Simulation summary

Compound, Theory, Remark, Rate constant k(25 °C) per path for terrace hops [s⁻¹], Rate constant k(100 °C) per path for terrace hops [s⁻¹], Rate constant k(250 °C) per path for terrace hops [s⁻¹], Rate constant k(400 °C) per path for terrace hops [s⁻¹]
single Pd adatom at an A step (with a square microfacet) of Ti(0001), transition-state theory on RPBE with PBEsol's prefactor, the same calculation in r2SCAN+rVV10 missed its lab check on barriers, 1.5e+09, 6.4e+09, 3.4e+10, 8.7e+10